Simulation summary

When a neutral Sb-on-Ge antisite in GaGeSb (P-3m1) (24-atom cell, from the pure elements) is calculated with rVV10 (remark: doubtful: it includes the strain energy of another functional's geometry), the defect formation enthalpy ΔHf is 0.88 eV.
We ran PET-OMAD-S (machine-learned potential) on tetragonal Al2Zr2Sc4SiC (I4/mmm) and found that its arithmetic mean of the Voigt and Reuss shear moduli is 52.24 GPa, its E_VRH is 130.6 GPa, its maximum zone-centre vibrational frequency of the computational cell is 587.0 1/cm, its mixing enthalpy with respect to P4/mmm Sc2ZrAlC and P4/mmm Sc2ZrAlSi is -17.20 meV atom⁻¹, its Voigt-Reuss-Hill Poisson ratio ν_VRH is 0.250 and its aggregate compressional wave velocity VP is 6.500 km/s.
When Mn3FeZn2Al2 (Fmmm) is calculated with r²SCAN, the net magnetization is 1.42 μB/atom.
When RuRh2Pd (P4/mmm) is calculated with r²SCAN, the enthalpy of formation is 0.03 eV per atom.
When a (10-11)-oriented surface of hexagonal Mg3Ca (P63/mmc) (3.9 Å film) is calculated with HISS, the calculated band gap is 0.00 eV.
We ran PBEsol on tetragonal Sc3Y2 (I4/mmm) (remark: without LO-TO splitting) and found that its highest optical phonon frequency at Γ is 194 1/cm.
When Ca3YPd4 (P4/mmm) is calculated with SOGGA11, the DOS near EF (about ±0.4 eV) is 0.410 states/eV per atom.
When Ti_Bi in triclinic BiCuBaTe3 (P-1) (1 in 6) is calculated with r²SCAN, the net μ_spin per cell is 1 Bohr magnetons and the largest local magnetic moment (spin contribution) is 1.006 Bohr magnetons.
When a (010)-oriented surface of monoclinic Mo3Ti (P21/m) (8.8 Å film) is calculated with HSE06, the vacuum work function is 4.56 eV.
We ran r²SCAN on a (010) slab of NbTa2P (about 14 Å thick (on the ordered crystal's own axes), with Mo for the outermost Nb) and found that its vacuum work function is 4.69 eV.
When a neutral In vacancy in KInH (R-3m) (24-atom cell) is calculated with HSE06 (remark: doubtful), the net μ_spin per cell is 0.500 Bohr magnetons and the largest local magnetic moment (spin contribution) is 0.032 Bohr magnetons.
When Te_Se (site 2 of 4) in 4Hc-TaSe2 (P63mc) (1 in 24) is calculated with r²SCAN+D3(BJ), the length of lattice vector a is 3.456 Å, the cell parameter along the c axis is 25.78 Å, the average bond length at the dopant site (3 nearest neighbors) is 2.786 Å and the atomic volume change ΔΩ/Ω0 is 1.018 %.
We ran r²SCAN+rVV10 on Ni substituting for Al (site 2 of 2) in MgZr12Al3 (P4/mmm) (1 in 6) (remark: doubtful: it includes the strain energy of another functional's geometry) and found that its substitutional energy is 1.65 eV.
We ran BEEF-vdW on the (100) surface of K2NaNbO4 (I-4) (5.7 Å film) (remark: doubtful: it includes the strain energy of another functional's geometry) and found that its surface energy per unit area is 0.25 J m⁻².
We ran r²SCAN on a (110) slab of Sn2In3Au3 (about 10 Å thick ({110} on the underlying tetragonal axes), with Ag for the outermost In) and found that its DOS near EF (about ±0.2 eV) is 0.309 states/eV per atom.
We ran PBEsol on a (001)-oriented surface of monoclinic Ag8AuPt2 (C2/m) (18.3 Å film) and found that its vacuum work function is 4.59 eV.
We ran LDA on a neutral Sc vacancy (site 3 of 3) in Sc5AlN6 (Pmmm) (48-atom cell, from the pure elements) (remark: doubtful: it includes the strain energy of another functional's geometry) and found that its defect formation enthalpy ΔHf is 9.91 eV.
We ran MS-PBEl on hexagonal Al5Ba5P (P-6m2) and found that its DOS near EF (about ±0.4 eV) is 0.351 states/eV per atom.
We ran PBEsol on La_Np in monoclinic Ni2Np (C2/m) (1 in 12) and found that its DOS near EF (about ±0.4 eV) is 1.877 states/eV per atom, its electron spin polarization in an energy window around EF is 1.34 %, its net μ_spin per cell is 3.744 Bohr magnetons and its largest local magnetic moment (spin contribution) is 2.982 Bohr magnetons.
When Ti_V in orthorhombic VCuRb2S4 (Fddd) (1 in 4) is calculated with PBEsol (remark: doubtful), the net μ_spin per cell is 0.396 Bohr magnetons and the largest local magnetic moment (spin contribution) is 0.054 Bohr magnetons.
We ran HISS on a (100)-oriented surface of tetragonal PbCs2Cl2Br2 (I4/mmm) (14.0 Å film) and found that its calculated band gap is 3.89 eV.
When tetragonal Cr6N2AsP (I-42m) is calculated with LDA (remark: doubtful: it includes the strain energy of another functional's geometry), the mixing enthalpy with respect to I4/mcm Cr3NAs and I4/mcm Cr3NP is -6.081 meV atom⁻¹.
We ran PBEsol on a (100)-oriented surface of tetragonal PdFeYSi2 (I-4m2) (9.9 Å film) and found that its DOS near EF (about ±0.2 eV) is 0.789 states/eV per atom, its electron spin polarization in an energy window around EF is -7.02 % and its largest local magnetic moment (spin contribution) is 1.674 Bohr magnetons.
We ran DD-RSH-CAM on monoclinic HgCd2Mg3S6 (Cm) and found that its calculated maximum bandgap in the neighbourhood of the Fermi energy is 3.192 eV and its calculated HOMO-LUMO energy gap ΔEHL is 3.192 eV.